With transition-state theory on PBE0-D3(BJ) on r2SCAN+rVV10 geometries, we obtain for one Kr atom in SnO$_{2}$ in non-crystalline form (remark: not checked against measurements; a learned potential made the glass; uncertain by an order of magnitude or more; a real film may be far more permeable; in some cells a lower path may be missing, or what the saddle joins is unconfirmed, or one of the path's saddles is unconfirmed, so the barrier may be too low, or the top is approximate, as no saddle converged) a log₁₀[P/(mol m⁻¹ s⁻¹ Pa⁻¹)] for the dilute gas at 25 °C, 5-cell median of -115.0, a log₁₀[P/(mol m⁻¹ s⁻¹ Pa⁻¹)] for the dilute gas at 200 °C, 5-cell median of -77.9 and a log₁₀[P/(mol m⁻¹ s⁻¹ Pa⁻¹)] for the dilute gas at 400 °C, 5-cell median of -59.1.
Calculations on interstitial Co in α-Al2O3 [R-3c] (charge +2, spin 3/2, about Ci symmetry, nucleus: Co with 6 O at 1.98 to 1.99 Å and 2 Al at 2.25 Å, part of the defect and with the most spin) with DFT-HSE06 (remark: transition-metal guests' couplings missed their lab check; the orbital term is left out, and may be large) yield a ⁵⁹Co principal hyperfine coupling constant (smallest in magnitude) of -84.6 MHz, a ⁵⁹Co principal A value (middle by magnitude) of -160 MHz, a ⁵⁹Co A-tensor principal component (largest in magnitude) of -254 MHz and a core spin-polarization correction to the ⁵⁹Co isotropic hyperfine parameter a$_{iso}$ of -218 MHz.